{"compound": "Cu6AgCo", "space_group": "Pmm2, #25", "method": "PBEsol", "DOS within ~0.4 eV of E_F [states/eV per atom]": 0.569, "maximum atom-resolved spin moment [Bohr magnetons]": 1.455}
{"compound": "TaKF6", "space_group": "R-3m, #166", "method": "HSE06", "calculated bandgap [eV]": 8.49}